r2SCAN + one-dimensional multiphonon theory with HSE06 coupling gives the vacancy-tin pair (V_O–Sn_In) in InGaZnO4 (P2/m, #10) (with its cations ordered, on the In site with 6 O neighbours at a mean 2.19 Å and the O site with 1 Ga + 3 In neighbours at a mean 2.15 Å, net spin 0 μB at charge +3 and 1 μB at charge +2, in a metastable form at charge +2) (remark: one charge is never the lowest (negative U); the pair isn't bound at some charges; one vibration describes it poorly; from an extrapolated curve; near or past the s-wave limit, so it only shows fast capture; such values missed their lab check badly, and real capture can be far faster) a direct multiphonon capture cross-section at 300 K (electron capture at charge +3) of 1.3e-12 cm².

r²SCAN gives polar orthorhombic (Pca21) Hf0.5Zr0.5O2 with Mg on 3.12% of the cation sites and compensating vacancies on 1.56% of the O sites ((111) film at -2% biaxial strain, one quasi-random Zr16Hf15MgO63 cell, uniform polarization reversal with the polar and spacer layers swapping roles) (remark: the same calculation in r2SCAN+rVV10 missed its lab check; real films switch at far lower fields) an intrinsic coercive field from the path's steepest slope (forward) of 8.8 MV/cm and an intrinsic coercive field from the path's steepest slope (backward) of 5.2 MV/cm.

ωB97M-V/SMD//B3LYP-D4 gives the rupture of the Si–O bond in the Si(OH)2-O moiety of the Si(OH)2O(SiH2O) ring (a cluster mimicking strained SiO2) by H3PO4 in aqueous medium (3 further explicit waters, etchant at 1 mol/L, associative path) (remark: this method missed its lab check) a Gibbs energy of the reactant complex relative to the separated reactants (25 °C) of 18.5 kJ/mol, a Gibbs energy of the first transition state relative to the separated reactants (Si-O forms, 25 °C) of 23.8 kJ/mol, a Gibbs energy of the first intermediate relative to the separated reactants (adduct, 25 °C) of -1.4 kJ/mol, a Gibbs energy of the second intermediate relative to the separated reactants (adduct, 25 °C) of 15.7 kJ/mol, a Gibbs energy of the third transition state relative to the separated reactants (Si-O breaks and 2 H transfers, 25 °C) of 24.1 kJ/mol and a Gibbs energy of the product complex relative to the separated reactants (25 °C) of -83.7 kJ/mol.

a mean-field microkinetic model on r2SCAN+rVV10//rev-vdW-DF2 (worse than guessing on published processes) gives thermal atomic layer deposition of iridium on Ir(111) with Ir(MeCp)(cod) as precursor and H2O2 as co-reactant (doses: 10 Pa for 2 s then 100 Pa for 10 s, with 5 s purges, cod: 1,5-cyclooctadiene) (remark: this model missed its lab check; the model has no sink for the precursor's carbon, so any that stays limits growth; no growth of Ir, with solid C favoured; that may be false, as this functional puts deposition too far uphill) a net Ir growth per cycle (100 °C) of 0.00 atoms/nm².

a collision-limit estimate on PBE0-D3(BJ) gives the gas-phase reaction SeH(SH) → SeH + SH (remark: not checked against measurements) a log10 of an upper bound on the high-pressure rate constant in s⁻¹ (200 °C) of -10.0, a log10 of an upper bound on the high-pressure rate constant in s⁻¹ (300 °C) of -5.4 and a log10 of an upper bound on the high-pressure rate constant in s⁻¹ (400 °C) of -2.2.

a mean-field microkinetic model on rev-vdW-DF2 (worse than guessing on published processes) gives thermally activated atomic layer deposition of CoSi on (100)-oriented, Co/Si-terminated CoSi via alternating pulses of Co(acac)2 (first) and SiH4 (second) (doses: 10 Pa for 2 s then 100 Pa for 10 s, with 5 s purges, acac: acetylacetonate) (remark: this model missed its lab check; growth from the precursor alone may be false; the model has no sink for the precursor's carbon, so any that stays limits growth; no growth of CoSi, with solid SiO2 favoured; that may be false, as this functional puts deposition too far uphill) a net Co growth per cycle (200 °C) of 0.00 atoms/nm² and a net Si growth per cycle (200 °C) of 0.00 atoms/nm².

r2SCAN + T-matrix and Boltzmann transport gives a substitutional germanium impurity (Ge_Si) in diamond cubic Si (Fd-3m, #227) (neutral, 1e20 defects/cm³) (remark: this method missed its lab check) a reduction of the lattice thermal conductivity at 300 K of 38 % and an added thermal resistivity at 300 K of 3.8 m K/kW.

r2SCAN+rVV10 on rescaled rev-vdW-DF2 geometries predicts that H absorbed interstitially just under the (0001) surface of Ru (the most weakly bound atom of an adsorbed layer of 10.5 H atoms/nm² (6 per cell), with the others left on the surface, most stable site up to 2.15 Å deep) (remark: the same calculation in rev-vdW-DF2 missed its lab check on pure metals; reference state: metastable, as a structure with another adatom moved lies lower) has an energy relative to H on the surface of 0.90 eV.

r2SCAN + Landauer transport gives Co at the Σ11 (113)[1-10] symmetric tilt grain boundary in fcc Cu (substituting for Cu, 1.18 solute atoms per nm²) (remark: this method missed its lab check on pure metals' clean boundaries; the solute hardly binds there; the solute's site lies off the boundary plane; the functionals differ widely on the added resistance; what a magnetic solute adds depends strongly on the functional; may not be converged) a specific resistance added to the clean boundary's of 0.0224 fΩ m², a specific resistance of 0.0874 fΩ m², a mean electron reflection probability of 9.02 % and a Landauer conductance per area of 1.032 ×10¹⁵ S/m².

DD-RSH-CAM predicts that substitutional silver on the hafnium site (Ag_Hf) in ferroelectric orthorhombic HfO2 has a distance from the Ag atom to its nearest neighbour, O (charge +1) of 1.97 Å, a displacement of the Ag atom from the lattice site (charge +1) of 0.23 Å, a distance from the Ag atom to its nearest neighbour, O (charge 0) of 1.98 Å, a displacement of the Ag atom from the lattice site (charge 0) of 0.24 Å, a distance from the Ag atom to its nearest neighbour, O (charge -1) of 2.09 Å and a displacement of the Ag atom from the lattice site (charge -1) of 0.23 Å.

r²SCAN predicts that the hydrogen-carbon pair (H_i–C_O) in β-Ga2O3 (C2/m, #12) (charge +1, at a 3-fold site of O, C1 symmetry, atom: the defect's H, with 1 O as neighbours) has a single-atom (Einstein) wavenumber (stiffest axis, with all other atoms held) of 2252 cm-1, a single-atom (Einstein) wavenumber (middle axis, with all other atoms held) of 1341 cm-1 and a single-atom (Einstein) wavenumber (softest axis, with all other atoms held) of 1298 cm-1.

r2SCAN+rVV10 with HSE06 band edges gives the titanium interstitial (Ti_i) in hexagonal BN (remark: a lower state may be missing; less sure for a partly filled d or f shell; an unsure finite-size correction; the host's gap may be too narrow) a transition level above valence band (+2/+1) of 1.46 eV and a transition level below conduction band (+2/+1) of 4.05 eV.